DFT results

compound  case  method  remark  result
SiO₂(100) (I4̄2d) on a tetragonal AlGaAs₂(100) [zincblende (110)] substrate  -  r²SCAN+rVV10 with HSE06 band edges  -  barrier height for holes going from SiO₂ to AlGaAs₂ -4.22 eV; barrier height for electrons going from AlGaAs₂ to SiO₂ 1.86 eV
cubic CaF₂(110) on a cubic Mo(110) substrate  -  r²SCAN+rVV10  an idealized interface; this method failed its lab check  static (relaxed-ion) inverse interfacial capacitance -2.3 m²/F; extra SiO₂-equivalent thickness with electronic and lattice screening -0.8 Å
a-Zr₀.₉Si₀.₁O₁.₂₂N₀.₅₂/4H-SiC interface  -  dielectric-dependent PBE0  a learned potential made the glass  calculated gate dielectric bandgap 4.060 eV
tetragonal Na₂HgO₂(001) on a tetragonal Ba₂HfS₄(001) substrate  -  r²SCAN+rVV10 with HSE06 band edges  -  barrier height for holes going from Na₂HgO₂ to Ba₂HfS₄ -0.96 eV; barrier height for electrons going from Ba₂HfS₄ to Na₂HgO₂ 0.21 eV
a-Er₂Zr₂O₇/GaN interface  -  r2SCAN  a learned potential made the glass  insulator mass density ρ 6.945 g cm⁻³; optical dielectric constant of the insulator 4.091
tetragonal Ga₂AsP(112) [zincblende (110)] on a cubic Ge(110) substrate, fit 2  -  r²SCAN+rVV10 with dielectric-dependent hybrid r²SCAN band edges  not checked against measurements  barrier height for holes going from Ga₂AsP to Ge -0.82 eV; barrier height for electrons going from Ge to Ga₂AsP 0.42 eV
MoSe₂ monolayer on a 1T-TaSe₂ electrode  -  r²SCAN+rVV10 with HSE06 band edges  this method failed a lab check: a barrier's change between two contacts, against spectra  Φ_Bn 1.089 eV; Φ_Bp 0.716 eV
Mg solute in Ni at 600 K  -  r2SCAN  -  Gibbs free energy of grain boundary segregation -0.566 eV; E_seg,min -0.675 eV; solute relaxation volume 4.361 Å^3
P-3m1 Co2AlSi2(01-11) on I-42d CuGaSe2(110)  -  r²SCAN+rVV10 with HSE06 band edges  this method failed a lab check: a barrier's change between two metals on one substrate  Φ_Bn 0.53 eV; Φ_Bp 0.84 eV
In(101)/YTaO₄(1̄11) interface  -  r²SCAN+rVV10  this method failed a lab check: a work of adhesion's change between two substrates  interfacial cleavage energy 0.45 J m⁻²; effective work of adhesion min(W_sep, 2γ_metal) 0.45 J m⁻²; equilibrium contact angle 97 degrees
monolayer α-In2Se3 (tetrahedral In down) on Al(100)  -  r²SCAN+rVV10 with HSE06 band edges  this method failed a lab check: a barrier's change between two contacts, against spectra  Φ_Bn 0.336 eV; Φ_Bp 1.201 eV
cubic Al(111) on a trigonal Ba₅Ta₄O₁₅(0001) substrate  -  r²SCAN+rVV10  -  minimum distance across the interface d_min 1.91 Å; interfacial dipole 2.26 eV
La substituting for Ti at the C54-TiSi₂(010)/Si(001) interface  areal density 1.35 × 10¹⁴ cm⁻²  HSE06  the contact is strongly strained; a lone dopant may differ; an idealized interface; the same calculation in r2SCAN failed its lab check  layer-resolved impurity site energy, titanium site, atomic layer 2 of TiSi₂ (C54 phase), vs. main interface site 0.00 eV; energy difference between X_Ti in bulk TiSi₂ (C54) and the impurity at the main interface site (bulk minus interface) 3.59 eV
cubic La₂O₃(110) on a tetragonal LaOF(100) substrate  -  r²SCAN+rVV10 with HSE06 band edges  -  barrier height for holes going from La₂O₃ to LaOF 0.20 eV; barrier height for electrons going from LaOF to La₂O₃ -1.28 eV
tetragonal TaP(101) on a tetragonal Ba₂TiSi₂O₈(110) substrate  -  r²SCAN+rVV10  this method failed a lab check: work of separation  work of separation (WoS) 1.46 J m⁻²
a-Ho₀.₇Si₀.₃O₁.₆₅/GaN interface  -  r²SCAN with hybrid band edges  a learned potential made the glass; 4f levels left out  valence band offset (VBO, barrier for holes from GaN into Ho₀.₇Si₀.₃O₁.₆₅) 1.076 eV
amorphous Hf2Tb2O7 on monolayer MoS2  -  r2SCAN  a learned potential made the glass; this method failed its lab check  insulator mass density ρ 8.545 g cm⁻³; optical dielectric constant of the insulator 3.986
tetragonal TaO₂(100) on a monoclinic ScTaO₄(010) substrate  -  r²SCAN+rVV10  -  minimum distance across the interface d_min 2.00 Å; interfacial dipole 1.14 eV
W(110)/SrF₂(110) interface  -  r²SCAN+rVV10 with HSE06 band edges  -  Φ_Bn 3.10 eV
orthorhombic YSi(001) on a rhombohedral CdCN₂(011̄2) substrate  -  r²SCAN+rVV10  -  minimum distance across the interface d_min 2.28 Å; interfacial dipole -0.42 eV
Tl/GaN(0001) Schottky contact  -  r²SCAN with HSE06 band edges  this method failed its lab check  Φ_Bn 0.57 eV; Φ_Bp 2.59 eV
Si-for-Ga substitution at the TiN(111)/GaN(101̄0) interface  areal density 3.03 × 10¹⁴ cm⁻²  r2SCAN  another sort of site lies lower; a lone dopant may differ; an idealized interface; this method failed its lab check on Si and Ge  Schottky barrier height for electrons, φ_Bn 0.40 eV; Schottky barrier height for holes 1.95 eV
As in place of Ge at the interface of Al(001) on Ge(001)  1.55×10¹⁴ per cm²  r2SCAN  an idealized interface; this method failed its lab check  energy change on moving the impurity from the main interface site to a substitutional site in the germanium interior 0.86 eV; E(Ge site, 6th atomic layer of Ge) − E(main interface site) 0.68 eV; dopant energy on the Ge lattice site in the third Ge atomic layer from the interface, relative to the primary interface site 0.38 eV; energy at the substitutional site in the second Ge atomic layer relative to the main interface site 0.19 eV; relative energy when substituting for Ge in the first Ge atomic layer (main interface site = 0) 0.00 eV; energy change on moving the impurity from the main interface site to a substitutional site in the aluminum interior 0.81 eV
amorphous Hf0.6Sn0.4O2 on GaN  -  r2SCAN  a learned potential made the glass  insulator mass density ρ 7.640 g cm⁻³; optical dielectric constant of the insulator 3.959